Relaxed structures from a DFT study of interstitial H near the interface of h-BN on monolayer WSe2

They can include metastable forms and reference structures, such as a clean host or a free molecule. Learned potentials proposed many of the starting structures, and made any amorphous part.

A periodic cell (B84HN84Se32W16, charge -1), relaxed in r2SCAN+rVV10:
217
Lattice="13.1978 0 0 0 11.4296 0 0 0 16.7688" pbc="T T T"
Se 0.295 0.539 1.584
Se 3.598 0.533 1.584
Se 6.897 0.54 1.599
Se 10.194 0.532 1.6
Se 1.952 3.39 1.581
Se 5.251 3.393 1.587
Se 8.552 3.393 1.6
Se 11.845 3.391 1.587
Se 0.294 6.247 1.579
Se 6.898 6.247 1.587
Se 3.6 6.253 1.579
Se 10.194 6.254 1.587
Se 1.949 9.109 1.578
Se 5.255 9.109 1.584
Se 8.547 9.11 1.589
Se 11.848 9.109 1.585
W 0.301 2.443 3.249
W 3.6 2.439 3.249
W 1.95 5.298 3.244
W 5.246 5.298 3.25
W 11.846 5.298 3.25
W 0.302 8.153 3.245
W 3.6 8.158 3.245
W 1.947 11.013 3.247
W 6.899 2.444 3.259
W 10.201 2.439 3.26
W 8.549 5.299 3.258
W 6.9 8.153 3.252
W 10.199 8.158 3.253
W 5.248 11.012 3.256
W 8.546 11.012 3.26
W 11.849 11.012 3.256
Se 0.301 0.54 4.915
Se 3.592 0.534 4.915
Se 6.894 0.539 4.924
Se 10.196 0.532 4.924
Se 1.953 3.394 4.912
Se 5.244 3.395 4.919
Se 8.552 3.393 4.925
Se 11.851 3.395 4.919
Se 0.299 6.249 4.91
Se 6.892 6.248 4.918
Se 3.595 6.255 4.91
Se 10.2 6.255 4.918
Se 1.949 9.107 4.911
Se 5.249 9.104 4.916
Se 8.547 9.105 4.921
Se 11.854 9.104 4.916
B 2.892 0.378 8.335
B 9.488 0.379 8.341
N 4.305 0.649 8.343
N 10.905 0.649 8.34
B 0.533 1.193 8.335
B 7.135 1.193 8.34
N 1.948 1.466 8.324
N 8.546 1.465 8.307
B 4.778 2.009 8.331
B 11.373 2.009 8.331
N 6.19 2.282 8.314
N 12.79 2.282 8.321
B 2.419 2.827 8.338
B 9.016 2.823 8.342
N 3.832 3.098 8.322
N 10.432 3.098 8.316
B 0.062 3.642 8.336
B 6.662 3.641 8.331
N 8.073 3.915 8.341
B 4.304 4.459 8.336
B 10.901 4.457 8.332
N 5.717 4.732 8.322
N 12.317 4.731 8.324
N 9.96 5.546 8.341
B 6.19 6.091 8.335
B 12.788 6.091 8.338
N 7.604 6.363 8.344
B 3.833 6.907 8.341
B 10.43 6.906 8.331
N 5.246 7.18 8.326
N 11.845 7.18 8.322
B 1.476 7.724 8.341
B 8.074 7.723 8.329
N 2.89 7.996 8.331
N 9.489 7.996 8.315
B 5.718 8.541 8.334
B 12.315 8.542 8.335
N 0.533 8.813 8.327
N 7.131 8.812 8.316
B 3.362 9.358 8.338
B 9.959 9.358 8.329
N 4.774 9.629 8.347
N 11.373 9.63 8.343
B 1.004 10.174 8.336
B 7.604 10.174 8.327
N 2.419 10.446 8.326
N 9.017 10.445 8.313
N 0.062 11.261 8.346
N 6.661 11.26 8.336
N 1.476 3.915 8.354
B 1.947 5.275 8.362
B 8.545 5.273 8.351
N 3.361 5.547 8.354
N 1.005 6.364 8.356
B 5.249 10.99 8.351
B 11.844 10.991 8.352
N 9.502 0.363 11.481
B 10.884 0.643 11.525
N 7.104 1.193 11.47
N 4.761 2.012 11.536
B 6.191 2.269 11.518
N 9.022 2.853 11.485
B 10.411 3.105 11.528
B 8.088 3.911 11.526
N 10.905 4.47 11.542
N 8.546 5.289 11.541
N 9.964 9.354 11.535
B 9.027 10.464 11.521
N 5.234 10.989 11.535
N 11.85 10.987 11.539
B 6.656 11.284 11.517
N 2.881 0.378 11.589
B 4.298 0.651 11.552
N 0.527 1.195 11.601
B 1.938 1.466 11.6
N 11.368 2.012 11.579
B 12.771 2.281 11.6
N 2.411 2.828 11.605
B 3.828 3.098 11.584
N 0.057 3.644 11.606
N 6.659 3.644 11.575
B 1.469 3.915 11.612
N 4.302 4.46 11.605
B 5.725 4.726 11.6
B 12.312 4.734 11.585
N 1.946 5.276 11.615
B 3.362 5.547 11.615
B 9.959 5.552 11.554
N 6.189 6.095 11.606
N 12.79 6.095 11.602
B 1.004 6.364 11.612
B 7.606 6.371 11.582
N 3.832 6.909 11.617
N 10.434 6.914 11.58
B 5.25 7.183 11.611
B 11.845 7.183 11.591
N 1.476 7.725 11.613
N 8.074 7.733 11.591
B 2.89 7.997 11.613
B 9.49 8.003 11.57
N 5.716 8.544 11.601
N 12.319 8.541 11.588
B 0.532 8.814 11.601
B 7.135 8.829 11.593
N 3.357 9.357 11.603
B 4.773 9.634 11.582
B 11.373 9.632 11.553
N 1.003 10.173 11.6
N 7.602 10.181 11.572
B 2.415 10.447 11.599
B 0.056 11.262 11.581
B 8.54 1.468 11.91
H 8.529 1.463 13.124
B 2.906 0.383 14.876
N 4.321 0.655 14.897
B 0.545 1.198 14.888
N 1.961 1.47 14.884
B 4.796 2.013 14.937
N 12.8 2.286 14.926
B 2.433 2.831 14.876
N 3.849 3.101 14.903
B 0.074 3.646 14.891
N 1.489 3.919 14.86
B 4.319 4.462 14.893
B 10.911 4.459 14.935
N 5.733 4.734 14.926
N 12.328 4.734 14.9
B 1.961 5.279 14.85
B 8.559 5.273 14.915
N 9.972 5.549 14.898
N 3.375 5.551 14.86
B 6.204 6.095 14.891
B 12.8 6.096 14.87
N 1.017 6.369 14.852
N 7.618 6.365 14.879
B 3.847 6.912 14.868
B 10.442 6.912 14.881
N 5.261 7.185 14.884
N 11.857 7.185 14.879
B 1.488 7.73 14.862
B 8.088 7.728 14.892
N 2.904 8.002 14.871
N 9.501 8.003 14.9
B 5.733 8.547 14.885
B 12.326 8.548 14.873
N 0.545 8.819 14.873
N 7.146 8.818 14.92
B 3.377 9.364 14.866
B 9.97 9.367 14.932
N 4.791 9.637 14.87
N 11.384 9.637 14.894
B 1.015 10.181 14.867
N 2.432 10.452 14.873
B 5.267 10.998 14.913
B 11.852 10.999 14.913
N 0.071 11.268 14.873
N 10.912 0.655 15.012
B 11.384 2.014 14.991
N 6.207 2.284 15.039
N 10.441 3.101 15.038
B 6.677 3.644 14.991
N 8.089 3.914 15.012
B 7.618 10.181 14.986
N 9.03 10.455 15.034
N 6.678 11.269 15.011
B 9.496 0.389 15.131
B 7.155 1.198 15.132
B 9.027 2.822 15.133
N 8.56 1.47 15.348

A periodic cell (B84HN84Se32W16, charge +1), relaxed in r2SCAN+rVV10:
217
Lattice="13.1978 0 0 0 11.4296 0 0 0 16.7688" pbc="T T T"
Se 1.027 2.845 1.576
Se 4.325 2.846 1.571
Se 7.633 2.848 1.572
Se 10.932 2.843 1.577
Se 2.676 5.699 1.576
Se 5.978 5.699 1.573
Se 9.281 5.699 1.577
Se 12.576 5.699 1.578
Se 1.028 8.555 1.576
Se 4.327 8.553 1.571
Se 7.633 8.551 1.572
Se 10.931 8.557 1.576
Se 2.672 11.415 1.572
Se 5.979 11.415 1.553
Se 9.284 11.416 1.572
Se 12.578 11.415 1.577
W 2.679 1.89 3.237
W 5.98 1.891 3.226
W 9.28 1.89 3.237
W 12.579 1.89 3.242
W 1.029 4.747 3.242
W 4.33 4.748 3.237
W 7.629 4.749 3.238
W 10.93 4.746 3.243
W 2.68 7.605 3.238
W 5.98 7.605 3.235
W 9.281 7.605 3.24
W 12.579 7.604 3.243
W 1.03 10.46 3.239
W 4.329 10.463 3.226
W 7.63 10.461 3.227
W 10.929 10.461 3.24
Se 1.031 2.842 4.906
Se 4.333 2.84 4.898
Se 7.625 2.842 4.899
Se 10.928 2.84 4.907
Se 2.681 5.7 4.904
Se 5.978 5.701 4.903
Se 9.277 5.7 4.905
Se 12.577 5.699 4.909
Se 1.032 8.557 4.906
Se 4.33 8.562 4.898
Se 7.628 8.561 4.899
Se 10.927 8.558 4.907
Se 2.683 11.413 4.899
Se 5.979 11.415 4.887
Se 9.274 11.413 4.899
Se 12.578 11.413 4.906
B 2.226 0.54 8.338
B 8.826 0.54 8.335
N 3.641 0.813 8.337
N 10.24 0.813 8.345
B 6.469 1.357 8.342
N 1.284 1.628 8.347
N 7.883 1.628 8.338
B 4.112 2.174 8.333
B 10.711 2.174 8.344
N 5.527 2.445 8.333
N 12.126 2.445 8.348
B 1.754 2.99 8.344
B 8.354 2.99 8.339
N 3.169 3.262 8.344
N 9.768 3.262 8.349
B 5.998 3.807 8.332
B 12.596 3.806 8.346
N 0.812 4.079 8.349
N 7.412 4.079 8.34
N 5.054 4.894 8.341
B 5.526 6.255 8.34
N 6.941 6.528 8.344
N 4.584 7.343 8.343
B 0.812 7.888 8.348
B 7.412 7.888 8.338
N 2.227 8.16 8.344
N 8.826 8.16 8.342
B 5.054 8.704 8.334
B 11.654 8.704 8.348
N 6.468 8.977 8.338
B 2.697 9.52 8.335
B 9.297 9.52 8.336
N 4.112 9.794 8.334
N 10.711 9.794 8.345
B 6.94 10.337 8.343
N 1.754 10.609 8.342
N 8.354 10.609 8.336
B 4.583 11.154 8.342
B 13.068 1.356 8.359
B 3.64 4.623 8.355
B 10.239 4.622 8.361
N 11.653 4.894 8.352
B 1.284 5.439 8.361
B 7.884 5.439 8.355
N 2.698 5.711 8.382
N 9.297 5.711 8.383
B 12.125 6.255 8.352
N 0.342 6.528 8.354
B 3.169 7.071 8.355
B 9.769 7.07 8.36
N 11.182 7.343 8.354
N 13.067 8.976 8.352
B 0.34 10.337 8.359
B 11.183 11.154 8.357
N 5.997 11.426 8.367
N 12.596 11.425 8.383
B 5.995 -0.001 11.501
B 12.595 0 11.623
N 2.225 0.544 11.611
N 8.823 0.544 11.598
B 3.634 0.819 11.581
B 10.241 0.817 11.613
N 6.466 1.359 11.566
N 13.066 1.361 11.627
B 1.28 1.634 11.617
B 7.886 1.634 11.582
N 4.109 2.177 11.597
N 10.709 2.177 11.624
B 12.124 2.45 11.624
B 5.521 2.453 11.581
N 1.753 2.994 11.622
N 8.351 2.993 11.613
B 3.164 3.268 11.61
B 9.768 3.266 11.619
N 5.994 3.809 11.612
N 12.594 3.81 11.629
B 0.809 4.083 11.624
B 7.409 4.082 11.612
N 3.638 4.626 11.622
N 10.237 4.626 11.629
B 5.05 4.898 11.616
B 11.651 4.899 11.627
N 1.281 5.442 11.628
N 7.88 5.442 11.627
B 2.694 5.714 11.622
B 9.295 5.714 11.625
N 5.523 6.258 11.623
N 12.122 6.259 11.631
B 0.338 6.531 11.627
B 6.937 6.529 11.618
N 3.167 7.075 11.624
N 9.765 7.075 11.628
B 4.579 7.344 11.612
B 11.18 7.347 11.627
N 0.81 7.892 11.629
N 7.409 7.891 11.614
B 2.223 8.162 11.618
B 8.824 8.162 11.614
N 5.052 8.707 11.599
N 11.651 8.708 11.63
B 6.466 8.974 11.583
B 13.066 8.98 11.625
N 2.696 9.524 11.612
N 9.294 9.525 11.614
B 4.107 9.792 11.582
B 10.711 9.797 11.619
N 0.34 10.341 11.626
N 6.937 10.341 11.568
B 1.752 10.613 11.612
B 8.358 10.613 11.583
N 4.582 11.157 11.566
N 11.18 11.157 11.624
H 5.997 11.422 13.586
N 5.997 11.424 14.626
B 2.208 0.536 14.926
B 8.834 0.539 14.918
N 3.635 0.811 14.924
N 10.236 0.809 14.905
B 6.489 1.415 14.882
B 13.062 1.353 14.891
N 1.28 1.625 14.909
N 7.884 1.63 14.924
B 4.105 2.179 14.916
B 10.712 2.173 14.907
N 5.528 2.448 14.928
N 12.123 2.442 14.9
B 1.751 2.987 14.903
B 8.362 3.001 14.929
N 3.17 3.258 14.901
N 9.768 3.261 14.912
B 6.001 3.821 14.933
B 12.596 3.803 14.902
N 0.813 4.075 14.897
N 7.413 4.08 14.926
B 3.64 4.624 14.891
B 10.243 4.622 14.893
N 5.055 4.896 14.915
N 11.654 4.89 14.898
B 1.284 5.436 14.884
B 7.889 5.44 14.906
N 2.7 5.709 14.864
N 9.299 5.708 14.875
B 12.127 6.25 14.899
B 5.529 6.255 14.916
N 0.343 6.523 14.896
N 6.943 6.525 14.921
B 3.167 7.067 14.894
B 9.775 7.064 14.899
N 4.585 7.345 14.907
N 11.184 7.338 14.902
B 0.809 7.882 14.906
B 7.422 7.874 14.933
N 2.225 8.155 14.915
N 8.829 8.155 14.926
B 5.051 8.695 14.919
B 11.655 8.697 14.908
N 6.471 8.972 14.927
N 13.066 8.972 14.903
B 2.681 9.512 14.932
B 9.309 9.507 14.934
N 4.106 9.791 14.929
N 10.712 9.789 14.917
B 0.333 10.332 14.897
B 6.981 10.287 14.884
N 1.75 10.605 14.922
N 8.356 10.603 14.929
B 4.52 11.141 14.883
B 11.183 11.149 14.896
N 12.592 11.422 14.87

A periodic cell (B84HN84Se32W16, net moment 1 μB), relaxed in r2SCAN+rVV10:
217
Lattice="13.1978 0 0 0 11.4296 0 0 0 16.7688" pbc="T T T"
Se 1.944 1.365 1.583
Se 5.24 1.359 1.584
Se 8.543 1.364 1.583
Se 11.839 1.36 1.583
Se 0.29 4.221 1.582
Se 3.592 4.221 1.584
Se 6.888 4.22 1.582
Se 10.191 4.221 1.583
Se 1.94 7.074 1.582
Se 5.243 7.079 1.584
Se 8.539 7.074 1.583
Se 11.842 7.079 1.583
Se 0.293 9.935 1.583
Se 3.589 9.936 1.583
Se 6.892 9.935 1.579
Se 10.189 9.935 1.583
W 0.294 0.411 3.248
W 3.591 0.41 3.248
W 6.893 0.409 3.247
W 10.191 0.41 3.248
W 1.942 3.27 3.248
W 5.241 3.266 3.248
W 8.541 3.27 3.248
W 11.84 3.266 3.248
W 0.292 6.124 3.248
W 3.593 6.125 3.248
W 6.891 6.124 3.248
W 10.193 6.125 3.248
W 1.941 8.98 3.248
W 5.243 8.985 3.247
W 8.539 8.981 3.246
W 11.841 8.984 3.248
Se 1.944 1.365 4.913
Se 5.24 1.359 4.912
Se 8.543 1.364 4.911
Se 11.839 1.36 4.913
Se 0.29 4.221 4.913
Se 3.592 4.221 4.913
Se 6.889 4.22 4.913
Se 10.191 4.221 4.912
Se 1.94 7.074 4.913
Se 5.244 7.08 4.912
Se 8.539 7.074 4.911
Se 11.842 7.079 4.913
Se 0.293 9.935 4.913
Se 3.59 9.935 4.912
Se 6.892 9.935 4.911
Se 10.188 9.935 4.912
B 9.026 0.146 8.327
N 3.841 0.417 8.326
N 10.44 0.417 8.326
B 6.669 0.962 8.339
B 4.313 1.778 8.34
B 10.912 1.778 8.348
N 9.969 2.866 8.349
B 6.198 3.411 8.35
N 5.255 4.499 8.343
B 8.084 5.043 8.34
N 9.497 5.316 8.348
B 5.726 5.86 8.342
N 7.14 6.132 8.323
B 7.613 7.493 8.322
N 9.027 7.766 8.342
B 5.255 8.308 8.338
N 6.669 8.58 8.312
B 9.498 9.126 8.331
N 4.313 9.397 8.34
N 10.912 9.397 8.348
B 0.541 9.942 8.35
B 7.14 9.942 8.307
N 1.956 10.214 8.345
N 8.555 10.214 8.309
B 4.783 10.758 8.321
B 11.383 10.758 8.339
N 6.197 11.031 8.313
B 2.426 0.146 8.35
B 0.07 0.962 8.371
N 1.484 1.233 8.383
N 8.082 1.233 8.355
N 5.727 2.051 8.35
N 12.326 2.051 8.372
B 1.956 2.594 8.372
B 8.555 2.594 8.355
N 3.37 2.866 8.353
B 12.797 3.411 8.369
N 1.014 3.683 8.375
N 7.613 3.682 8.355
B 3.841 4.227 8.35
B 10.44 4.227 8.351
N 11.854 4.499 8.357
B 1.484 5.043 8.36
N 2.898 5.316 8.358
B 12.325 5.86 8.363
N 0.541 6.132 8.352
B 3.37 6.677 8.365
B 9.969 6.677 8.358
N 4.783 6.948 8.365
N 11.382 6.948 8.379
B 1.014 7.493 8.357
N 2.428 7.766 8.367
B 11.854 8.308 8.362
N 0.07 8.581 8.355
B 2.899 9.126 8.351
N 12.797 11.031 8.352
N 7.137 9.946 11.433
B 6.663 8.579 11.502
B 8.557 10.219 11.502
B 6.19 11.039 11.503
N 2.424 0.149 11.63
N 9.022 0.148 11.558
B 3.837 0.422 11.605
B 10.437 0.421 11.604
N 0.067 0.965 11.641
N 6.665 0.965 11.559
B 1.481 1.238 11.64
B 8.079 1.238 11.576
N 4.309 1.781 11.618
N 10.907 1.781 11.63
B 5.722 2.054 11.605
B 12.322 2.054 11.64
N 1.952 2.598 11.642
N 8.55 2.597 11.618
B 3.366 2.87 11.636
B 9.965 2.87 11.629
N 6.194 3.414 11.628
N 12.793 3.415 11.643
B 1.009 3.687 11.644
B 7.608 3.686 11.627
N 3.837 4.231 11.639
N 10.435 4.231 11.636
B 5.251 4.503 11.633
B 11.85 4.503 11.64
N 1.481 5.048 11.643
N 8.079 5.047 11.627
B 2.894 5.32 11.64
B 9.493 5.32 11.627
N 5.723 5.864 11.618
N 12.321 5.864 11.639
B 0.538 6.136 11.641
B 7.136 6.135 11.604
N 3.366 6.68 11.63
N 9.964 6.681 11.616
B 4.78 6.951 11.606
B 11.379 6.953 11.629
N 1.01 7.497 11.639
N 7.607 7.496 11.557
B 2.424 7.769 11.63
B 9.022 7.768 11.575
N 5.252 8.313 11.559
N 11.85 8.313 11.628
B 0.067 8.585 11.637
N 2.896 9.13 11.618
N 9.493 9.13 11.557
B 4.309 9.401 11.576
B 10.909 9.402 11.604
N 0.538 9.946 11.637
B 1.953 10.218 11.63
N 4.781 10.763 11.558
N 11.379 10.762 11.617
B 12.794 11.034 11.634
H 7.137 9.94 13.468
B 7.136 9.941 14.825
B 2.42 0.146 14.923
B 0.066 0.962 14.896
N 1.478 1.234 14.885
N 8.078 1.23 14.913
B 4.306 1.78 14.944
B 10.909 1.779 14.923
N 5.719 2.055 14.937
N 12.322 2.052 14.894
B 1.95 2.594 14.896
B 8.55 2.59 14.904
N 3.363 2.866 14.919
N 9.964 2.865 14.91
B 6.192 3.411 14.922
B 12.793 3.411 14.894
N 1.008 3.683 14.89
N 7.608 3.679 14.905
B 3.835 4.227 14.919
B 10.435 4.226 14.906
N 5.249 4.498 14.926
N 11.849 4.499 14.902
B 1.478 5.043 14.904
B 8.079 5.039 14.926
N 2.891 5.315 14.908
N 9.492 5.315 14.908
B 5.72 5.857 14.938
B 12.32 5.86 14.898
N 0.536 6.132 14.911
B 3.364 6.674 14.905
B 9.963 6.677 14.9
N 4.775 6.943 14.92
N 11.378 6.948 14.881
B 1.01 7.492 14.904
N 2.424 7.765 14.894
N 9.021 7.766 14.927
B 11.853 8.307 14.907
N 0.069 8.58 14.907
B 2.897 9.125 14.91
N 4.311 9.397 14.931
N 10.915 9.396 14.939
B 0.539 9.941 14.914
N 1.952 10.214 14.917
B 11.382 10.758 14.944
N 12.795 11.031 14.917
B 9.028 0.145 14.972
N 3.831 0.42 14.965
N 10.442 0.419 14.963
B 6.66 0.965 14.959
N 7.136 6.124 14.963
B 7.606 7.485 14.976
B 5.249 8.301 14.96
N 6.658 8.56 15.021
B 9.5 9.126 14.967
N 8.571 10.217 15.023
B 4.775 10.763 14.979
N 6.18 11.045 15.02

A periodic cell (B84HN84Se32W16, charge +1), relaxed in r2SCAN+rVV10:
217
Lattice="13.1978 0 0 0 11.4296 0 0 0 16.7688" pbc="T T T"
Se 1.912 1.269 1.583
Se 5.208 1.266 1.587
Se 8.51 1.27 1.589
Se 11.806 1.266 1.584
Se 0.257 4.126 1.582
Se 3.56 4.128 1.584
Se 6.856 4.127 1.586
Se 10.157 4.128 1.585
Se 1.908 6.982 1.583
Se 5.212 6.986 1.587
Se 8.507 6.982 1.588
Se 11.809 6.985 1.584
Se 0.259 9.842 1.584
Se 3.557 9.841 1.586
Se 6.859 9.843 1.593
Se 10.155 9.841 1.588
W 0.261 0.317 3.248
W 1.909 3.176 3.247
W 5.208 3.173 3.25
W 11.807 3.173 3.248
W 0.26 6.03 3.247
W 3.56 6.032 3.249
W 10.16 6.032 3.25
W 1.908 8.887 3.249
W 11.809 8.89 3.25
W 3.559 0.316 3.25
W 6.86 0.319 3.254
W 10.159 0.316 3.251
W 8.509 3.176 3.251
W 6.859 6.031 3.252
W 5.208 8.89 3.253
W 8.509 8.887 3.254
Se 1.911 1.271 4.912
Se 5.206 1.268 4.916
Se 8.512 1.272 4.917
Se 11.808 1.267 4.914
Se 0.257 4.127 4.912
Se 3.557 4.128 4.912
Se 6.856 4.126 4.915
Se 10.159 4.128 4.914
Se 1.907 6.981 4.913
Se 5.209 6.984 4.915
Se 8.508 6.98 4.917
Se 11.812 6.984 4.913
Se 0.26 9.843 4.913
Se 3.555 9.841 4.916
Se 6.858 9.843 4.918
Se 10.158 9.841 4.917
B 10.921 1.805 8.349
B 3.849 4.254 8.341
B 10.449 4.254 8.344
N 5.263 4.526 8.345
N 11.862 4.526 8.345
B 1.492 5.069 8.341
B 8.092 5.07 8.348
N 2.906 5.343 8.345
N 0.549 6.158 8.338
B 1.021 7.519 8.345
B 0.549 9.968 8.344
N 1.963 10.241 8.348
N 12.804 11.057 8.35
B 2.433 0.172 8.354
B 9.035 0.174 8.371
N 3.849 0.443 8.351
N 10.447 0.444 8.352
B 0.078 0.989 8.36
B 6.678 0.991 8.38
N 1.492 1.26 8.378
N 8.091 1.26 8.398
B 4.32 1.805 8.351
N 5.735 2.078 8.37
N 12.334 2.077 8.36
B 1.963 2.62 8.361
B 8.564 2.622 8.369
N 3.378 2.892 8.351
N 9.977 2.892 8.355
B 6.207 3.439 8.355
B 12.806 3.438 8.351
N 1.022 3.709 8.36
N 7.621 3.709 8.366
N 9.505 5.343 8.352
B 5.734 5.886 8.356
B 12.333 5.886 8.35
N 7.148 6.159 8.352
B 3.377 6.703 8.361
B 9.978 6.702 8.367
N 4.791 6.975 8.389
N 11.39 6.975 8.383
B 7.621 7.518 8.366
N 2.435 7.792 8.361
N 9.034 7.792 8.381
B 5.261 8.334 8.383
B 11.863 8.334 8.367
N 0.078 8.607 8.352
N 6.677 8.608 8.393
B 2.905 9.152 8.358
B 9.508 9.151 8.374
N 4.321 9.424 8.382
N 10.92 9.424 8.376
B 7.148 9.969 8.373
N 8.562 10.241 8.387
B 4.79 10.785 8.364
B 11.392 10.785 8.352
N 6.206 11.057 8.389
N 2.43 0.177 11.609
N 9.036 0.175 11.614
B 3.833 0.458 11.602
B 10.462 0.453 11.603
N 0.075 0.993 11.615
N 6.671 0.994 11.612
B 1.487 1.268 11.613
B 8.091 1.27 11.618
N 4.314 1.81 11.604
N 10.918 1.809 11.611
B 5.721 2.092 11.6
B 12.334 2.083 11.615
N 1.958 2.626 11.615
N 8.558 2.62 11.618
B 3.368 2.9 11.61
B 9.976 2.897 11.616
N 6.2 3.441 11.604
N 12.8 3.442 11.62
B 1.016 3.715 11.618
B 7.614 3.709 11.61
N 3.843 4.257 11.61
N 10.443 4.257 11.62
B 5.254 4.526 11.605
B 11.859 4.53 11.621
N 1.487 5.074 11.618
N 8.087 5.068 11.609
B 2.898 5.343 11.612
B 9.502 5.342 11.617
N 5.729 5.887 11.603
N 12.329 5.891 11.621
B 7.141 6.144 11.601
B 0.546 6.162 11.619
N 3.373 6.704 11.609
N 9.972 6.707 11.621
B 4.779 6.964 11.601
B 11.392 6.978 11.618
N 1.02 7.523 11.619
N 7.616 7.516 11.614
B 2.431 7.793 11.615
B 9.037 7.787 11.619
N 5.258 8.334 11.613
N 11.863 8.339 11.612
B 0.081 8.612 11.616
N 2.907 9.156 11.618
N 9.508 9.155 11.615
B 4.308 9.426 11.618
B 10.935 9.428 11.604
N 0.55 9.973 11.616
B 1.96 10.247 11.615
N 4.785 10.791 11.613
N 11.392 10.789 11.607
B 12.809 11.063 11.612
B 6.653 8.548 11.654
B 8.624 10.255 11.656
B 6.16 11.108 11.654
N 7.146 9.971 11.904
H 7.145 9.97 12.945
B 2.431 0.172 14.899
B 9.035 0.176 14.94
N 3.847 0.443 14.92
N 10.446 0.443 14.922
B 0.077 0.988 14.883
B 6.677 0.994 14.928
N 1.49 1.259 14.864
N 8.089 1.26 14.896
B 4.318 1.805 14.91
B 10.92 1.806 14.905
N 5.734 2.077 14.899
N 12.333 2.077 14.882
B 1.962 2.62 14.878
B 8.563 2.623 14.893
N 3.377 2.892 14.89
N 9.976 2.892 14.895
B 6.206 3.439 14.897
B 12.805 3.437 14.887
N 1.021 3.708 14.876
N 7.62 3.709 14.885
B 3.847 4.253 14.898
B 10.448 4.253 14.901
N 5.262 4.526 14.898
N 11.861 4.525 14.895
B 1.491 5.069 14.894
B 8.092 5.069 14.907
N 2.905 5.342 14.891
N 9.504 5.342 14.9
B 5.732 5.886 14.904
B 12.333 5.885 14.891
N 0.548 6.158 14.899
N 7.148 6.159 14.92
B 3.375 6.702 14.887
B 9.978 6.701 14.898
N 4.79 6.975 14.879
N 11.389 6.974 14.869
B 1.019 7.518 14.896
B 7.622 7.515 14.944
N 2.434 7.792 14.885
N 9.033 7.792 14.917
B 5.257 8.333 14.925
B 11.862 8.333 14.888
N 0.077 8.606 14.891
B 9.509 9.149 14.939
B 2.902 9.151 14.903
N 4.32 9.424 14.913
N 10.918 9.423 14.9
B 0.547 9.967 14.901
N 1.962 10.24 14.902
B 4.785 10.785 14.945
B 11.391 10.784 14.914
N 12.803 11.057 14.897
N 6.676 8.608 14.958
B 7.147 9.968 15.03
N 8.56 10.24 14.968
N 6.205 11.057 14.963
